DFT results

- V2WMo2 in C2/m: r²SCAN average Bader volume of V 10.9 Å³, average Bader volume of W 17.9 Å³, average Bader volume of Mo 16.8 Å³